{"formula": "clean W(110)", "case": "surface W atom (bonded to 10 W, and to C and Co of the adsorbate; level with the adsorbate-free surface's top heavy atom) beside the adsorbed product of the step Co(C5H5)(CO)* → Co(C5H5)* + CO* (earlier: CoCp(CO)2 dissociates at its bond to CO), coverage 0.88 per nm²", "xc": "RPBE ΔSCF on r²SCAN+rVV10 geometries", "remark": "its lab check passed, but had no case like this; the product may have lower forms", "core-level W 4f7/2 binding energy (from the Fermi level, calibrated to one measured line) [eV]": 31.29, "core-level W 4f7/2 binding-energy shift (relative to the substrate's own line) [eV]": -0.10}